DFT results

Compound & Symmetry & System & Theory & Remark & Result \\
\hline
scandium aluminum germanide (ScAlGe) & - & (100) film, thickness ≈ 8 Å, indices referred to the ordered cell & WC & - & calculated bandgap energy 0.00 eV \\
intermetallic Ru4Rh5 & I4/mmm & (100)-oriented surface, 8.0 Å thin film & r2SCAN+rVV10 & - & E_vac − EF 4.45 eV \\
HfZr2Se3Te3 & Cm & sheet, layer count 1 & LDA & - & calculated bandgap energy 0.00 eV \\
Sr3SeTe2 & Immm & (001) surface, 13.8 Å film & r2SCAN & - & CBM depth below vacuum 2.62 eV \\
Sc4Co3Zn & P4/mmm & Ag substituting for Zn, 1 in 4 & r2SCAN & - & unit-cell edge length a 3.174 Å; unit-cell edge length c 13.04 Å; average bond length at the dopant site (14 nearest neighbors) 3.061 Å; volumetric strain based on volume per atom 0.615 % \\
In6AsSb5 & Amm2 & neutral In on the Sb site (In_Sb) (next to 6 In and 2 Sb), 24-atom simulation cell, with respect to the elemental phases & MS0 & doubtful: it includes the strain energy of another functional's geometry & E_f 0.15 eV \\
Pd8As2P & C2/m & (100) surface, 13.5 Å film & HSE06 & - & E_vac − EF 4.74 eV \\
zirconium copper germanide (Zr6CuGe2) & P-62m & - & PET-OMat-S (machine-learned potential) & - & ΔEf -0.50 eV atom⁻¹ \\
CaCoS2O8 & C2/m & neutral Cu interstitial (Cu_i), periodic cell with 36 atoms & PBE0-1/3 & doubtful & calculated maximum gap around the Fermi energy 2.453 eV \\
scandium gallium oxide (Sc6Ga2O) & Fm-3m & neutral N interstitial (N_i), periodic cell with 36 atoms & LDA & - & N(E) within ~0.4 eV of EF 0.873 states/eV per atom \\
Pb4CdS5 & I4/m & (001) surface, 5.9 Å film & HISS & - & calculated minimum direct band gap 2.767 eV \\
MgCd5S2Te4 & P1 & - & LAK & - & calculated maximum gap around the Fermi energy 1.016 eV; calculated E_LUMO − E_HOMO 1.016 eV \\